Simulation summary

hexagonal Ag$_{3}$CuIn$_{3}$ (P6$_{3}$/mmc) by r²SCAN+D3(BJ)-ATM -> formation energy per atom 0.03 eV per atom
In2Al4AsPSb4 (Cm) by PBEsol -> formation energy per atom -0.12 eV per atom